## a-In–Ga–Zn–O with cation ratio In:Ga:Zn = 1:3:2, In atom (bonded to 6 O at 2.05 to 2.45 Å), quenched structure 8, no defects
r²SCAN results
remark: such values missed their lab check, which had only other elements; a learned potential made the glass
quadrupole coupling C_Q of ¹¹⁵In: 254 MHz
field-gradient asymmetry η: 0.82